Simulation summary

Formula	Space group	Functional	Remark	ΔEf [eV atom⁻¹]
In₄Te₂SeS	Pm, monoclinic	SCAN	doubtful: it includes the strain energy of another functional's geometry	-0.51
AlSiGeNbO₈	I4̄m2, tetragonal	LDA	-	-2.72